DFT results

Task: estimate the r²SCAN result for the oxygen vacancy after NH addition in the near-interface region of an all-amorphous SiO2-on-InGaZnO4 stack (model #2) (0.5 Å from interface 1 on the amorphous InGaZnO4 side) (remark: one site in one model; includes a wider rearrangement of the stack; a lower structure may be missing; not checked against measurements).
Answer: passivation reaction energy (negative if exothermic) exchanging atoms with N2 molecules and H2 molecules, Fermi level at mid-gap of amorphous InGaZnO4 -0.05 eV and passivation reaction energy (negative if exothermic) from NH3, releasing H2, Fermi level at mid-gap of amorphous InGaZnO4 0.94 eV